Computed values

- a-HfO2 (6.7 OH/nm²), C atom (bonded to H, C and N; 0.5 Å below the adsorbate-free surface's top heavy atom) of intact adsorbed imidazole, surface coverage 0.84 nm⁻²: HSE06 ΔSCF on r2SCAN+rVV10 geometries (remark: not checked against measurements; one small patch, and a learned potential made the glass) core-level C 1s binding-energy shift (relative to C bonded to H, C and N in gaseous imidazole, 1.37 and 1.37 Å from its heavy neighbours) -0.72 eV
- polar Pca2₁ HfO2 containing Be on 3.12% of cation sites together with compensating O-site vacancies on 1.56% of O sites, zero external stress, random alloy modelled by one Hf31BeO63 SQS: HSE06 (remark: not checked against measurements) calculated band gap (counting any defect levels) 5.51 eV
- the gas-phase reaction GeMe3(NEt2) → GeMe3 + NEt2: a collision-limit estimate on CCSD(T)//PBE0-D3(BJ) (remark: not checked against measurements) log10 of an upper bound on the high-pressure rate constant in s⁻¹ (200 °C) -15.7, log10 of an upper bound on the high-pressure rate constant in s⁻¹ (300 °C) -9.5, log10 of an upper bound on the high-pressure rate constant in s⁻¹ (400 °C) -5.2
- In-Ga-Zn oxide (amorphous, 3:1:2 metal atomic ratio), Zn atom (bonded to 6 O at 2.05 to 2.42 Å), defect-free, melt-quenched sample 6: LAK on r2SCAN geometries (remark: such values missed their lab check; a learned potential made the glass) quadrupole coupling C_Q of ⁶⁷Zn 13.0 MHz
- Ge on W's site in free-standing monolayer 2H-WSe2: rev-vdW-DF2 (remark: not checked against measurements) formation energy when neutral (from diamond-structure Ge and bcc W) 4.02 eV
- slab model of the orthorhombic Pca21 Hf0.5Zr0.5O2 (011) surface (free-standing, 8 cation layers), polar axis c, Hf and Zr in alternate planes, at -3% biaxial strain, with 1 × (OH⁻ added on the positive face and H⁺ added on the negative face) per 35 Å² cell: HSE06 on r2SCAN+rVV10 geometries (remark: not checked against measurements; sensitive to the arrangement of H; the k-mesh can miss a band edge) electron affinity (from the bulk band edge, polarization's positive face) 2.27 eV, electron affinity (from the bulk band edge, polarization's negative face) 1.18 eV
- clean Mo(110) surface, Si atom (in C4H12NSi; bonded to N and 2 C, and to 2 Mo of the surface) of reacted SiMe3(NMe2) (split into C4H12NSi (on Mo) and CH3 (on Mo)), surface coverage 0.89 nm⁻²: RPBE ΔSCF on r2SCAN+rVV10 geometries (remark: not checked against measurements; other products may be lower) core-level Si 2p3/2 binding-energy shift (relative to Si bonded to N and 3 C in gaseous SiMe3(NMe2), after adding the adsorbate-free surface's work function) -1.03 eV
- clean (0001) facet of α-phase Al2O3, ordered monolayer of the amine C12H27N (R-NH2 → RNH2*, R = dodecyl), areal density 2.56 nm⁻², 1-molecule supercell: rev-vdW-DF2 (remark: not checked against measurements) reaction energy per molecule (from the uncoated surface and the gas, negative if favourable) -2.74 eV, reaction energy per area (from the uncoated surface and the gas, negative if favourable) -7.0 eV/nm²
- gaseous GeCl3(NiPr2)⁻, doublet, anion of: trichloro(diisopropylamino)germane: ωB97X-D3(BJ) Hirshfeld charge on the Ge atom 0.29 e, least positive Hirshfeld charge on one Cl atom -0.36 e, most positive Hirshfeld charge on one Cl atom -0.26 e, Hirshfeld charge on the diisopropylamido ligand -0.34 e, Hirshfeld spin population on the Ge atom 0.43, lowest Hirshfeld spin population on one Cl atom 0.07
- Cp-covered Ru(10-15), simulation cell of 1.69 nm² in the surface plane: rev-vdW-DF2 (remark: not checked against measurements; a forced packing, past saturation) mean formation energy per adsorbate (4.7 per nm², against CH4(g) and H2(g)) 4.84 eV
- the reaction Rh(CH3)(PF3)2* + H* → Rh(PF3)2* + CH4* on Rh(211): harmonic transition-state theory on optB88-vdW//rev-vdW-DF2 (remark: the same calculation in rev-vdW-DF2 missed its lab check on barriers; the barrier may be far too high, as the path may not begin at the reactant's lowest pose) log10 of the forward rate constant in s⁻¹ (200 °C, per site at unit coverages) 3.1, log10 of the forward rate constant in s⁻¹ (300 °C, per site at unit coverages) 4.8, log10 of the forward rate constant in s⁻¹ (400 °C, per site at unit coverages) 6.1, log10 of the backward rate constant in s⁻¹ (300 °C, per site at unit coverages) -0.8
- Al7N8Sc (space group Cm, #8), point defect Cr(i), ordered alloy, under the most favorable growth conditions for the defect, Δμ_Cr = 0 eV relative to the elemental phase: r2SCAN with HSE06 band edges (remark: a lower state may be missing; the defect may not keep this charge in a larger cell; an unsure finite-size correction; not checked against measurements) formation energy with Fermi level at valence band top (charge +5) -2.29 eV
- an extra Co atom in amorphous Si3N4, charge -1, Fermi level at mid-gap, mean over cells' lowest sites: HSE06 on r2SCAN geometries (remark: not checked against measurements; a learned potential made the glass; the guest binds to a flaw of the glass in some cells; this method may prefer other sites) solution energy (against a free Co atom) -1.91 eV
- gas-phase dissociative ionization e⁻ + Mo(NtBu)F2 → Mo(NtBu)F + F⁺ + 2 e⁻: r2SCAN-D4//ωB97X-D3(BJ) (remark: not checked against measurements) thermochemical threshold energy at 0 K 22.91 eV
- H-terminated Si(110) (one H per top Si atom) with 4.8 HCl per nm² adsorbed, removal of one surface atom as SiHCl2(g), lateral cell area of 1.25 nm²: rev-vdW-DF2//r2SCAN+rVV10 (remark: not checked against measurements; a rebuilt layer, which a real surface needn't reach; an upper bound) removal energy (at the easiest site found, with any ligands taken from the surface) 2.89 eV
- reactant complex (RC) for the addition reaction WOF4 + N2H4 → W(NH2NH)(OH)F4 in the gas phase, singlet spin state: r2SCAN-D4//ωB97X-D3(BJ) (remark: not checked against measurements) enthalpy at 298 K relative to the separated reactants -81.1 kJ/mol
- N_O in amorphous In-Ga oxide (In:Ga = 1:5), at an O site with original bond lengths of 1.91, 2.06 and 2.07 Å (Ga–O) and 2.33 Å (In–O): HSE06 (remark: a learned potential made the glass; not checked against measurements, and a related check on crystals missed; the RPA puts such levels lower in energy; one site in one model) transition level below conduction band (+1/-1) 1.64 eV
- isolated N⁰–Al⁰ atom pair, lowest-lying state found, measured from the free-atom dissociation limit: scalar-relativistic r2SCAN (remark: not checked against measurements) interaction energy (1.3 Å apart) 2.292 eV, interaction energy (1.4 Å apart) -0.091 eV, interaction energy (1.5 Å apart) -1.360 eV
- solid Cu(C10H11O2)2 (C10H11O2 has SMILES CC(C)c1cccc([O-])c(=O)c1), molecular crystal, space group P21/c, 2 formula units per primitive cell: rev-vdW-DF2 (remark: this method missed its lab check on differences between like compounds; this functional's sublimation energies depend on the pseudopotentials) static sublimation energy (no vibrations) 174.0 kJ/mol, sublimation enthalpy at 298 K (estimated as the static energy minus 2RT) 169.0 kJ/mol, energy to separate the crystal into unrelaxed molecules 178.1 kJ/mol, energy change of a free molecule on relaxing from its shape in the crystal -4.2 kJ/mol
- a free-standing (100) film of 6 cation layers cut from polar orthorhombic (Pca21) ZrO2, polar axis c, 1×2 cell, bare, doped with 2 Gd for Zr and 1 O vacancy per 51 Å² cell, dopants in the second cation layer: r2SCAN on r2SCAN+rVV10 geometries (remark: the same calculation in r2SCAN+rVV10 missed its lab check; the doped film is only metastable; the doped film is only metastable with the dopants in the middle) segregation energy from the film's middle (negative if favorable) -0.123 eV per Gd
- antiparallel bilayer of CdI2-type CaCl2 on InSe in AbbA BaC stacking, stacking listed bottom to top, anions in uppercase, layers strained to a common in-plane lattice constant: rev-vdW-DF2 with spin-orbit coupling (remark: not checked against measurements) calculated band gap 1.45 eV
- reaction Co(cyclo[CCHCHCHCH])* → Co* + cyclo[CCHCHCHCH]* on Co/Si-terminated CoSi(100): harmonic transition-state theory on r2SCAN+rVV10//rev-vdW-DF2 (remark: the same calculation in rev-vdW-DF2 missed its lab check on barriers; the energy of spin polarization is rev-vdW-DF2's; no saddle was found on the path; the slab's lower magnetic state isn't used) log10 of the forward rate constant in s⁻¹ (200 °C) -9.6, log10 of the forward rate constant in s⁻¹ (300 °C) -5.3, log10 of the forward rate constant in s⁻¹ (400 °C) -2.3, log10 of the backward rate constant in s⁻¹ (300 °C, per site at unit coverages) 8.1
- non-crystalline Si3N4 with 4.3 surface NH2 and 4.3 surface NH per square nanometer, reaction N-H* + Mo(cht)(CO)3 → N-Mo(CO)3(cht·H)* (Mo(cht)(CO)3 = tricarbonyl(cycloheptatriene)molybdenum), surface cell area 1.16 nm², p = 10 Pa: transition-state theory on r2SCAN+rVV10 (remark: this method missed its lab check on sticking probabilities; a higher saddle may lie on the way; a lower path may exist; its edge-sharing tetrahedra may be unusually reactive; one patch of a glass that a learned potential made; the slab has a lower form; with estimated vibrations) log10 of the prefactor of the reaction from the adsorbed state in s⁻¹ (250 °C) 12.2, log10 of the rate constant of the reaction from the adsorbed state in s⁻¹ (250 °C) -4.3
- bare TiN(100) surface, reaction MoO2Cl2 → MoO2Cl* + Cl* at a full inhibitor layer of aniline (bound by aniline → C6H6N* + ½ H2; 4.5 per nm²), less one molecule per cell,, lateral cell area: 1.78 nm²: r2SCAN+rVV10 reacting Mo-Cl distance at the transition state 4.00 Å, reacting Cl-Ti distance at the transition state 3.04 Å